According to r²SCAN+rVV10, C16H10ClNO2 in No. 2 has a DOS effective mass md* of the conduction band of 8.4 m_e, a Nc at room temperature of 6.2e+20 per cm³, an energy separation between the two lowest conduction bands of 0.10 eV, a hole effective mass mh* of 18 m_e, a m*_DOS,h of 8.3 m_e and an effective density of states in the valence band at room temperature of 6e+20 per cm³.
According to r²SCAN+U, Ra2YV3O8 in Cmmm has a DOS effective mass md* of the conduction band of 0.99 m_e, a Nc at room temperature of 2.5e+19 per cm³, a CB1–CB2 separation within the CBM spin channel of 0.61 eV, a hole effective mass mh* of 3.1 m_e, a m*_DOS,h of 3.4 m_e and an effective density of states in the valence band at room temperature of 1.6e+20 per cm³.
At the DFT-r2SCAN level, BeCdGe2As4 in I-4 shows a DOS effective mass md* of the conduction band of 0.36 m_e, a Nc at room temperature of 5.4e+18 per cm³, an energy separation between the two lowest conduction bands of 0.64 eV, a hole effective mass mh* of 0.33 m_e, a m*_DOS,h of 0.78 m_e and an effective density of states in the valence band at room temperature of 1.7e+19 per cm³.
According to r²SCAN+rVV10, Ba2TiSe4 in P21/m has a DOS effective mass md* of the conduction band of 3.3 m_e, a Nc at room temperature of 1.5e+20 per cm³, an energy separation between the two lowest conduction bands of 0.09 eV, a hole effective mass mh* of 1.1 m_e, a m*_DOS,h of 2.8 m_e and an effective density of states in the valence band at room temperature of 1.2e+20 per cm³.
According to r²SCAN+rVV10, C14H13BrF4N2O in No. 2 has a DOS effective mass md* of the conduction band of 5.7 m_e, a Nc at room temperature of 3.4e+20 per cm³, an energy separation between the two lowest conduction bands of 0.00 eV, a hole effective mass mh* of 15 m_e, a m*_DOS,h of 9.0 m_e and an effective density of states in the valence band at room temperature of 6.8e+20 per cm³.
At the r²SCAN+U level, Cl4 Co1 Na1 in No. 2 shows a DOS effective mass md* of the conduction band of 8.2 m_e, a Nc at room temperature of 5.9e+20 per cm³, a CB1–CB2 separation within the CBM spin channel of 0.00 eV, a hole effective mass mh* of 8.5 m_e, a m*_DOS,h of 7.4 m_e and an effective density of states in the valence band at room temperature of 5e+20 per cm³.
At the DFT-r2SCAN level, Gd1 N3 Zn3 in No. 194 shows a DOS effective mass md* of the conduction band of 0.16 m_e, a Nc at room temperature of 1.7e+18 per cm³, a CB1–CB2 separation within the CBM spin channel of 0.65 eV, a hole effective mass mh* of 0.88 m_e, a m*_DOS,h of 1.6 m_e and an effective density of states in the valence band at room temperature of 4.8e+19 per cm³.
According to r²SCAN+rVV10, C10H5FN2 in No. 2 has a DOS effective mass md* of the conduction band of 2.9 m_e, a Nc at room temperature of 1.2e+20 per cm³, an energy separation between the two lowest conduction bands of 0.42 eV, a hole effective mass mh* of 3.2 m_e, a m*_DOS,h of 3.3 m_e and an effective density of states in the valence band at room temperature of 1.5e+20 per cm³.
At the r²SCAN+rVV10 level, Se2 Sr1 Te1 in No. 6 shows a DOS effective mass md* of the conduction band of 0.52 m_e, a Nc at room temperature of 9.4e+18 per cm³, an energy separation between the two lowest conduction bands of 0.25 eV, a hole effective mass mh* of 0.55 m_e, a m*_DOS,h of 1.0 m_e and an effective density of states in the valence band at room temperature of 2.6e+19 per cm³.
At the DFT-r2SCAN level, Na2 S4 Sb1 Sc1 in No. 74 shows a DOS effective mass md* of the conduction band of 1.7 m_e, a Nc at room temperature of 5.5e+19 per cm³, an energy separation between the two lowest conduction bands of 0.05 eV, a hole effective mass mh* of 0.59 m_e, a m*_DOS,h of 0.66 m_e and an effective density of states in the valence band at room temperature of 1.3e+19 per cm³.
At the DFT-r2SCAN level, Cs1 F6 Ti1 Tl1 in No. 149 shows a DOS effective mass md* of the conduction band of 44 m_e, a Nc at room temperature of 7.2e+21 per cm³, an energy separation between the two lowest conduction bands of 0.00 eV, a hole effective mass mh* of 8.7 m_e, a m*_DOS,h of 12 m_e and an effective density of states in the valence band at room temperature of 1e+21 per cm³.
According to r²SCAN+rVV10, Ba2 O1 Se1 in No. 122 has a DOS effective mass md* of the conduction band of 0.32 m_e, a Nc at room temperature of 4.6e+18 per cm³, an energy separation between the two lowest conduction bands of 0.64 eV, a hole effective mass mh* of 2.6 m_e, a m*_DOS,h of 8.8 m_e and an effective density of states in the valence band at room temperature of 6.5e+20 per cm³.
According to r²SCAN+rVV10, C3H6Cl4N3O2P3 in No. 36 has a DOS effective mass md* of the conduction band of 3.4 m_e, a Nc at room temperature of 1.6e+20 per cm³, an energy separation between the two lowest conduction bands of 0.09 eV, a hole effective mass mh* of 9.8 m_e, a m*_DOS,h of 9.6 m_e and an effective density of states in the valence band at room temperature of 7.4e+20 per cm³.
According to r²SCAN+rVV10, C12H26Cl4N2O2Pt in No. 2 has a DOS effective mass md* of the conduction band of 8.8 m_e, a Nc at room temperature of 6.5e+20 per cm³, an energy separation between the two lowest conduction bands of 0.75 eV, a hole effective mass mh* of 5.9 m_e, a m*_DOS,h of 9.6 m_e and an effective density of states in the valence band at room temperature of 7.4e+20 per cm³.
At the DFT-r2SCAN level, Cs1 F13 Sb4 in No. 82 shows a DOS effective mass md* of the conduction band of 3.8 m_e, a Nc at room temperature of 1.8e+20 per cm³, an energy separation between the two lowest conduction bands of 0.43 eV, a hole effective mass mh* of 6.2 m_e, a m*_DOS,h of 6.3 m_e and an effective density of states in the valence band at room temperature of 4e+20 per cm³.
According to DFT-r2SCAN, Be1 Li1 Sb1 in No. 186 has a DOS effective mass md* of the conduction band of 1.4 m_e, a Nc at room temperature of 4.2e+19 per cm³, an energy separation between the two lowest conduction bands of 0.62 eV, a hole effective mass mh* of 0.24 m_e, a m*_DOS,h of 0.35 m_e and an effective density of states in the valence band at room temperature of 5.1e+18 per cm³.